DFT results

According to DFT (r2SCAN), Sc3ZrTi2Co6 [#65] (remark: doubtful) has an avg. distance from Zr to its 8 NNs of 2.654 angstrom.